Simulation summary

compound  case  method  transition-state N–Si bond length for the bond being broken [Å]  imaginary frequency of the transition state (magnitude, rigid slab) [cm^-1]  net QTAIM charge on the adsorbate in the transition state [e]  zero-point energy correction to the forward activation energy [eV]
SiClN(C(CH3)(NCH3))(CH3)* → Me-amd* + SiCl* on the Co/Si-terminated CoSi(100) surface  Me-amd: N,N'-dimethylacetamidinate  rev-vdW-DF2  2.33  80  -0.36  -0.01